Calculated properties

According to SG4, Hf2ZrPtSe7Te (Pm, #6) (remark: doubtful: it includes the strain energy of another functional's geometry) has a formation energy per atom of -1.0 eV atom⁻¹.
According to PBEsol, InAl4N5 (Imm2) has a formation energy per atom of -1.2 eV atom⁻¹.
According to RPA@r2SCAN, Ni2CuIn (I4/mmm, #139) has a formation energy per atom of -0.1 eV atom⁻¹.
According to r²SCAN, ZnAlPTe (R3m, #160) has a formation energy per atom of -0.6 eV atom⁻¹.
At the r²SCAN level, AgTaPt2 (Pmm2, #25) shows a formation energy per atom of -0.3 eV atom⁻¹.
At the optB88-vdW level, Cs2InP (Amm2, #38) shows a formation energy per atom of -0.5 eV atom⁻¹.
According to r2SCAN+rVV10, Sc2HfZn (P4/mmm, #123) (remark: doubtful: it includes the strain energy of another functional's geometry) has a formation energy per atom of -0.2 eV atom⁻¹.
According to MACE-MPA-0 (machine-learned potential), LaGaGe (P6/mmm) has a formation energy per atom of -0.7 eV atom⁻¹.
At the revTPSS level, SnHfS2Se2 (P3m1, #156) (remark: doubtful: it includes the strain energy of another functional's geometry) shows a formation energy per atom of -1.0 eV atom⁻¹.
According to PBEsol, In2BAlSb4 (Pm) has a formation energy per atom of 0.2 eV atom⁻¹.
At the LDA level, Cs2TeCl2Br4 (I4/mmm, #139) shows a formation energy per atom of -1.5 eV atom⁻¹.
According to PBEsol, CuAu3In8 (Pm-3m, #221) has a formation energy per atom of -0.2 eV atom⁻¹.
At the LDA level, HfAsBi (P4/nmm, #129) shows a formation energy per atom of -0.2 eV atom⁻¹.
At the PBEsol level, Y2ZnSb4 (P-4m2, #115) shows a formation energy per atom of -0.7 eV atom⁻¹.
According to SevenNet-l3i5 (machine-learned potential), Ca4Cu4Sb3As (I4mm, #107) has a formation energy per atom of -0.7 eV atom⁻¹.
According to r²SCAN, Ti6Mo2Cu3Ni (I4mm, #107) has a formation energy per atom of -0.1 eV atom⁻¹.
According to r2SCAN+rVV10, Ag2As (P4/nmm) has a formation energy per atom of 0.1 eV atom⁻¹.
At the PBEsol level, Li12BiSb3 (Pm-3m, #221) shows a formation energy per atom of -0.6 eV atom⁻¹.
According to RPA@r2SCAN, MgGa2HfO6 (R3, #146) has a formation energy per atom of -2.8 eV atom⁻¹.
According to vdW-DF-C09, CsYSe2 (R-3m, #166) has a formation energy per atom of -2.0 eV atom⁻¹.
At the PET-MAD-S 1.6 (machine-learned potential) level, SrLi6F8 (R-3, #148) shows a formation energy per atom of -3.3 eV atom⁻¹.
According to r²SCAN, Si3Ge4 (R-3m) has a formation energy per atom of 0.0 eV atom⁻¹.
At the r²SCAN level, KHCl2 (C2/c, #15) shows a formation energy per atom of -1.4 eV atom⁻¹.
According to PBEsol, CaGa2Se4 (I422, #97) has a formation energy per atom of -1.0 eV atom⁻¹.
At the r2SCAN+rVV10 level, BaSrLi (I4mm, #107) shows a formation energy per atom of 0.0 eV atom⁻¹.
At the PBEsol level, SrMg2Zn2Ga2 (R-3m) shows a formation energy per atom of -0.3 eV atom⁻¹.
According to HSE06, TiTaC2 (P4mm, #99) (remark: doubtful: it includes the strain energy of another functional's geometry) has a formation energy per atom of -0.9 eV atom⁻¹.
At the optB88-vdW level, Pb3Ge3S2Se2Te2 (Cm, #8) shows a formation energy per atom of -0.5 eV atom⁻¹.
According to LDA, RbBrF6 (R-3m, #166) (remark: doubtful: it includes the strain energy of another functional's geometry) has a formation energy per atom of -1.8 eV atom⁻¹.
At the PBEsol level, CuBiTiS4 (Imma) shows a formation energy per atom of -0.8 eV atom⁻¹.
According to SOGGA, RuNi4Al5 (P4/mmm, #123) has a formation energy per atom of -0.7 eV atom⁻¹.
According to PET-MAD-S 1.6 (machine-learned potential), LiPbSb (F-43m, #216) has a formation energy per atom of -0.2 eV atom⁻¹.